First-principles data

underdense amorphous InGaZnO4 of density 5.53 g/cm³, In atom (bonded to 5 O; 3.96 Å from the defect) at an O vacancy holding two H (charge 0; as two H on metals; the missing O was bonded to 4 In; nearest metals In at 2.1 Å, In at 2.3 Å, In at 2.3 Å, In at 2.5 Å and Zn at 3.5 Å) by DFT-r2SCAN (remark: not checked against measurements; a learned potential made the glass; the structure isn't a minimum in HSE06; with the core hole its sign may differ) -> initial-state In 1s binding-energy shift (relative to its element's mean in the defect-free film) 0.18 eV, initial-state In 1s binding-energy shift (relative to the same atom without the defect) 0.00 eV
quartz (silicon(IV) oxide) [P3221], O_i–O_i, most stable configuration of each charge state by DD-r2SCAN (remark: not checked against measurements) -> relaxation volume (charge -1, Fermi level at the valence band top) 42.1 Å³, relaxation volume (charge -1, Fermi level at the conduction band bottom) 21.4 Å³
La incorporated in place of Hf in a stack of (010)-oriented monoclinic HfO2 between (110)-oriented molybdenum electrodes with 5.6 additional O per nm², site in the monoclinic-phase HfO2 film with 7 O bonds, 8.0 Å from the electrode's outermost plane at interface 1, 9.4×10¹³ cm⁻² by DFT-HSE06 (remark: one site in one model) -> charge state at the electrode's Fermi level -1 e, number of Bader electrons that the electrode gains from the defect -0.40, length of the La atom's shortest bond, to O 2.23 Å, Bader charge of the La atom 2.18 e
SiGe (F-43m) with In on 0.926% of the Ge sites (2.2×10²⁰ cm⁻³), ordered alloy, periodic array of neutral dopants, at the undoped r2SCAN lattice, no spin-orbit coupling by LAK on r2SCAN geometries (remark: not checked against measurements) -> shift on doping of the lowest level into which the valence band edge splits -0.416 eV, spectral weight of the lowest level into which the valence band edge splits 8 %, shift on doping of the second-lowest level into which the valence band edge splits 0.070 eV, spectral weight of the second-lowest level into which the valence band edge splits 91 %